Calculated properties

| Crystal | Symmetry | Case | Method | Nearest-neighbor Rh-P distance (charge state -1) [Å] | off-center displacement of Rh (charge state -1) [Å] | Nearest-neighbor Rh-P distance (charge state -2) [Å] | off-center displacement of Rh (charge state -2) [Å] |
|---|---|---|---|---|---|---|---|
| AlInP2 | P-4m2 | substitutional rhodium on the indium site | DD-RSH-CAM | 2.39 | 0.01 | 2.37 | 0.04 |